DFT results

Within r2SCAN meta-GGA, Cu₃PSe₄ (No. 121) is found to have a lowest zone-center optical phonon frequency (negative if imaginary) of 54.37 cm^-1. CsCa2TaO5 (Immm) (on the lattice of RbCa2TaO5) was studied in DFT (PBEsol) (remark: without LO-TO splitting), where its highest Γ-point phonon frequency equals 726 cm^-1. D022 TaNi3 (I4/mmm) was studied in DFT (PBEsol), where its electronic density of states near the Fermi level (within about 0.2 eV) equals 0.374 states/eV per atom, its average vF equals 4.381 10⁵ m/s, its direction-averaged ωp equals 4.306 eV, its ħω_p,ab equals 4.512 eV, its Drude plasma energy ħω_p along the c axis equals 3.862 eV and its direction-averaged ρλ equals 13.12 10⁻¹⁶ Ω m². Within r2SCAN meta-GGA, In₄HgP₄S (No. 160) is found to have a hole eff. mass (directional harmonic avg.) of 0.175 mₑ. Within PET-OMat-S (machine-learned potential), Al₃PAs₂ (No. 119) (at 3 GPa) is found to have a mean phonon thermal conductivity κph at a temperature of 300 K of 46.03 W/mK, a 300 K lattice thermal conductivity (LTC) transverse to the c axis of 49.61 W/mK, a c-axis lattice thermal conductivity at room temperature of 38.86 W/mK and an average κL at room temperature (isotopically pure) of 46.03 W/mK. Y₂CBr₂ (No. 166) was studied in DFT-LDA (remark: without LO-TO splitting), where its highest Γ-point phonon frequency equals 515 cm^-1. PtNa₂I₆ (No. 148) (-1.5% [112̄0] uniaxial strain) was studied in DFT-LDA, where its calculated lowest direct band-gap energy E_dir equals 1.231 eV. InZr₂N (No. 194) was studied in r2SCAN+rVV10, where its electronic density of states near the Fermi level (within about 0.2 eV) equals 0.398 states/eV per atom. Within HSE06 hybrid DFT, MnLi5 (Cmmm) (remark: not the ground state; doubtful: it relaxed to a cell whose proportions differ from the given one's by over 8%) is found to have a V/N of 19.5 A^3/atom. AgBr (No. 136) was studied in r2SCAN meta-GGA, where its εs equals 6.3. In the lab, AgBr (rock salt, Fm-3m) shows a static permittivity of 12.2. Within PET-OMat-S (machine-learned potential), PbSiC (No. 44) is found to have a V/N of 19.2 A^3/atom. Within DFT (PBEsol), ZnMn₃C (No. 221) (under biaxial strain of -2.4% in the (110) plane) (remark: without LO-TO splitting) is found to have a highest Γ-point phonon frequency of 826 cm^-1. RhBaAsO₆ (No. 149) was studied in DFT (PBEsol), where its formation energy from the elements equals -1.54 eV/atom. Within DFT (PBEsol), Cd₄Li₅ (No. 164) (same cell size and shape as Li₅In₄) is found to have an electron-phonon resistivity at 300 K of 13.8 μΩ·cm. Ga2Al2AsSb3 (P3m1) was studied in r2SCAN+SOC, where its V/N equals 27.7 A^3/atom. Al₉Y₂La (No. 166) was studied in r2SCAN meta-GGA, where its calculated energy gap equals 0.00 eV.